With HSE06 on r2SCAN geometries, we obtain for an O atom (bonded to 2 In and 1 Ga; 3.30 Å from the defect) at interstitial H (charge +1; as a hydroxyl; nearest metals Ga at 2.5 Å, In at 2.7 Å, In at 2.7 Å, Ga at 2.8 Å and In at 3.1 Å) in amorphous In-Ga oxide (In:Ga = 1:1) (remark: such values missed their lab check; a learned potential made the glass) a ¹⁷O C_Q of 5.52 MHz.